Computed values

[r2SCAN+rVV10] triclinic C24H22Cl2CoN6O2 (P-1): number of electrons in occupied 2p states per N atom = 3.6, centroid of the occupied N 2p PDOS (E_VBM = 0) = -5.41 eV, number of electrons in occupied 1s states per H atom = 0.7, centroid of the occupied H 1s PDOS (E_VBM = 0) = -6.71 eV, number of electrons in occupied 3p states per Cl atom = 5.7, centroid of the occupied Cl 3p PDOS (E_VBM = 0) = -2.14 eV